DFT results

compound; case; functional; remark; result
P substituting for Si at the coincidence interface of Si-terminated CoSi2(111) with Ta-terminated WC-type TaN(0001); one solute atom per 0.86 nm², matched at 7:12 surface cells, rotated by 10.9°, TaN strained by -2.2% and -2.2%; r2SCAN; "not checked against measurements; an idealized interface, with no sites tried inside the TaN; the conductor would break within itself first"; bulk-to-free-surface segregation energy of a substitutional solute, bulk CoSi₂ to CoSi₂ fracture surface (negative ⇒ segregation favoured) -0.87 eV
Si substituting for Co at the coincidence interface of Si-terminated CoSi2(111) with two sheets of graphene; 1 antisite/1.10 nm², 3:7 surface cells, 10.9° twist, 0.1% and 0.1% graphene strain; r2SCAN+rVV10; "not checked against measurements; an idealized interface, with no sites tried inside the graphene"; free-surface segregation energy of an antisite atom from a substitutional site in bulk CoSi₂ to the CoSi₂ fracture surface (negative if bound) -1.34 eV
W replacing Si at the coincidence-lattice interface between Si-terminated CoSi₂(111) and β-Si₃N₄(0001); 0.49 nm² of interface per solute atom, surface cell ratio 4:1, relative rotation 0°, residual Si₃N₄ strain -1.2% / -1.2%; r2SCAN; "not checked against measurements; an idealized interface, with no sites tried inside the Si3N4; the fracture surfaces are metastable"; bulk-to-free-surface segregation energy of a substitutional solute, bulk CoSi₂ to CoSi₂ fracture surface (negative ⇒ segregation favoured) -0.41 eV